Calculated properties

formula	case	theory	remark	difference of the Ru 3d binding energy from that of gaseous RuO4 (the solid's counted from the Fermi level, and the gas's from the vacuum level) [eV]	core-level Ru 3d binding-energy shift (relative to the mean line inside the electrode) [eV]
Ru(0001)/a-HfO2/Ru(0001)	Ru atom (bonded to 1 O at 2.42 Å and 9 Ru at 2.56 to 2.84 Å; in the electrode's outer plane) in a stack	LAK ΔSCF on r2SCAN geometries	atoms' shifts narrowly missed their lab check; one small model of the interface; the stack has a lower, rebuilt form	-15.64	-0.40